Calculated properties

Formula; Symmetry; Theory; Remark; Enthalpy of mixing ΔH_mix from the Pm-3m end members SrNiO3 and SrMnO3 [meV/atom]
trigonal Sr3Mn2NiO9; P-3m1; vdW-DF2; doubtful: it includes the strain energy of another functional's geometry; -3.525